r2SCAN predicts that Ag6Zn7 [R-3m] has an ε″ (interband, 0.5 eV) of 84, an ε″ (interband, 0.75 eV) of 62, an ε″ (interband, 1 eV) of 40, an ε″ (interband, 1.25 eV) of 38, an ε″ (interband, 1.5 eV) of 44 and an ε″ (interband, 2 eV) of 25.
r²SCAN+U predicts that PbLaFe2O6 [Imm2] has a maximum ρλ over the transport axes of 46.3 ×10⁻¹⁶ Ω m² and a spin polarisation of the current of 100 %.
r²SCAN+rVV10 predicts that Cu2HgGeTeSe3 [Cm] has an elastic constant C11 of 105 GPa, an elastic constant C12 of 34.8 GPa, an elastic constant C13 of 53.4 GPa, an elastic constant C22 of 99.0 GPa, an elastic constant C23 of 54.5 GPa and an elastic constant C33 of 78.2 GPa.
r2SCAN predicts that Pd4Te [Fdd2] has a heat of formation of -0.19 eV/atom.